DFT results

Sc2OsC2 (space group Pnma)
functional: r2SCAN+rVV10
formation energy per atom: -0.57 eV/atom

InTe4Y2 (space group P-3m1), no spin
functional: vdW-DF3-opt2
formation energy per atom: -1.01 eV/atom